tetragonal AgInGeO$_4$ (I$\bar{4}$), neutral native O interstitial, 28-atom supercell; SOGGA11 (remark: doubtful: the moment doesn't fit the electron count, so bands are partly filled on this k-mesh); calculated largest eigenvalue gap in the neighborhood of the Fermi level: 1.033 eV; calculated gap between the highest occupied and lowest unoccupied levels: 0.000 eV
β-V$_2$O$_5$ (P2$_1$/m), vanadium-site Sc (4-fold site), 1 out of 8; MGGAC; total spin magnetic moment of the cell: 1.988 Bohr magnetons; highest spin magnetic moment among all atomic sites: 0.503 Bohr magnetons
cubic SrYPb$_6$ (Fm$\bar{3}$m); optB88-vdW (remark: doubtful); ΔE$_{mix}$ vs. Pm$\bar{3}$m YPb$_3$ and Pm$\bar{3}$m SrPb$_3$: 2.443 meV/atom
monoclinic InAl$_7$As$_7$Sb (Cm); SCAN; calculated largest eigenvalue gap in the neighborhood of the Fermi level: 1.427 eV; calculated gap between the highest occupied and lowest unoccupied levels: 1.427 eV
cubic Ta$_2$VFe(110) surface (Fm$\bar{3}$m), 10.8 Å thick film; HISS; average DOS within approximately ±0.2 eV of the Fermi level: 0.578 states/eV per atom
monoclinic Si$_5$C$_7$ (Pm), neutral C vacancy (site 5 of 7), 24-atom simulation cell, Si-rich chemical potentials; WC (remark: doubtful: it includes the strain energy of another functional's geometry); ΔE$_f$: 1.7 eV
SrSbO2Cl (Cmcm), (100) surface, 11.3 Å film; r2SCAN meta-GGA; surface energy: 0.9 J m-2
SrMg6Au4 (P-6m2), neutral Mg-on-Au antisite (9-fold site), 33-atom cell, from the pure elements; rev-vdW-DF2 (remark: doubtful: it includes the strain energy of another functional's geometry); ΔE$_f$: 2.6 eV
cubic Tl$_2$VF$_6$ (Fm$\bar{3}$m); HSE06 hybrid DFT; highest spin magnetic moment among all atomic sites: 1.018 Bohr magnetons
trigonal SrAu$_2$AgAl$_2$ (P$\bar{3}$m1); TM; average DOS within approximately ±0.2 eV of the Fermi level: 0.365 states/eV per atom
hexagonal Sr$_2$CoCuP$_2$(11$\bar{2}$0) surface (P$\bar{6}$m2), 7.8 Å thick film; r2SCAN meta-GGA; average nearest-neighbor distance ⟨d$_{NN}$⟩: 2.486 Å; film thickness t from the outermost nuclear positions: 6.312 Å; shortest interatomic distance: 2.194 Å
monoclinic H$_4$MnSOCl$_2$ (C2); SCAN (remark: doubtful: it includes the strain energy of another functional's geometry); ΔE$_{mix}$ vs. C2/m H$_4$MnO$_2$Cl$_2$ and C2/m H$_4$MnS$_2$Cl$_2$: 16.99 meV/atom